Calculated properties

1. amorphous InGaZnO4 of low density (4.75 g/cm³), O atom (bonded to 1 In and 2 Zn at 1.89 to 2.03 Å), defect-free, quenched sample 8: HSE06 on r²SCAN geometries (remark: such values missed their lab check; a learned potential made the glass) ¹⁷O QCC (C_Q) 5.15 MHz